DFT-HSE06 predicts that a thin (101)-oriented layer of RhSn2 (about 11 Å thick, with lead in place of the outermost tin) has a density of states within about 0.2 eV of the Fermi energy of 0.442 states/eV per atom.
DFT-r2SCAN gives a thin (0001)-oriented layer of Co3Fe2 (parent-cubic {111} orientation, thickness of about 10 Å, with replacement of the outermost iron by nickel) a density of states within about 0.2 eV of the Fermi energy of 0.927 states/eV per atom, a near-E_F spin polarization of -69.93 % and a largest local spin magnetic moment μ_spin of 1.894 μ_B.
DFT (LDA) predicts that the (101) surface of γ-ZrH in P42/mmc (5.4 Å film) has a density of states within about 0.2 eV of the Fermi energy of 0.998 states/eV per atom.
DFT-HSE06 gives the (101) surface of tetragonal NiRu4Y5 in P4/mmm (d_slab = 9.9 Å) a density of states within about 0.2 eV of the Fermi energy of 0.420 states/eV per atom.
DFT-HSE06 predicts that the (0001) surface of D019 Co3Pt in P63/mmc (d_slab = 4.1 Å) has a density of states within about 0.2 eV of the Fermi energy of 0.357 states/eV per atom, a near-E_F spin polarization of -41.68 % and a largest local spin magnetic moment μ_spin of 2.219 μ_B.
DFT-HSE06 gives the (110) surface of cubic AlNbNiRu in F-43m (d_slab = 6.4 Å) a density of states within about 0.2 eV of the Fermi energy of 0.415 states/eV per atom.
DFT-HSE06 gives the (10-10) surface of hexagonal Co5Fe in P-62m (d_slab = 7.4 Å) (remark: doubtful: the cells may be in different spin or electronic states, so their differences needn't come from the stated change) a density of states within about 0.2 eV of the Fermi energy of 0.322 states/eV per atom, a near-E_F spin polarization of -11.55 % and a largest local spin magnetic moment μ_spin of 3.146 μ_B.
DFT-HSE06 gives the (001) surface of Ti2Sn in I4/mmm (13.5 Å film) a density of states within about 0.2 eV of the Fermi energy of 0.734 states/eV per atom.
DFT-PBEsol gives the (100) surface of Pd5Ag4 in I4/mmm (16.8 Å film) a density of states within about 0.2 eV of the Fermi energy of 0.683 states/eV per atom.
r2SCAN+SOC predicts that hexagonal AsAuSr in P-6m2 has a density of states within about 0.2 eV of the Fermi energy of 0.044 states/eV per atom.
r2SCAN+SOC gives the (110) surface of tetragonal AuCuPd4 in P4/mmm (d_slab = 11.7 Å) a density of states within about 0.2 eV of the Fermi energy of 1.215 states/eV per atom.
DFT-r2SCAN predicts that the (100) surface of monoclinic Au7Pd5 in C2/m (d_slab = 6.4 Å) (remark: doubtful) has a density of states within about 0.2 eV of the Fermi energy of 0.614 states/eV per atom.